## ScGaN2 (space group C2/m)
PW91 results
calculated smallest direct gap: 1.320 eV

## SnF₂ (space group #92), (110)-plane biaxial strain: +2%
rev-vdW-DF2 results
calculated smallest direct gap: 3.777 eV